DFT results

Experiment gives ZnTe (F-43m) a band gap of 2.3 eV (300 K). Calculations on ZnTe (P6₃mc) with evGW0@r²SCAN yield a calculated bandgap of 2.54 eV.
Calculations on Zr2IrPtCu2Al2 (P-4m2) with HISS yield a calculated bandgap of 0.00 eV.
Calculations on KAlSeTe (I2₁2₁2₁) with HSE06 hybrid DFT yield a calculated bandgap of 3.41 eV.
Calculations on Sr₃Cu₂O₅ (Immm) with HISS yield a calculated bandgap of 0.00 eV.
Calculations on Rb₂TeCl₄I₂ (I4/mmm) (4.5 GPa) with HSE06 hybrid DFT yield a calculated bandgap of 1.71 eV.
Calculations on CdZnS2 (P-4m2) with HSE06 hybrid DFT yield a calculated bandgap of 2.37 eV.
Calculations on SrH₂PbO₂BrCl (Cm) with HSE06 hybrid DFT yield a calculated bandgap of 4.46 eV.
With HSE06 hybrid DFT, we obtain for rock salt BaTe a calculated bandgap of 2.34 eV.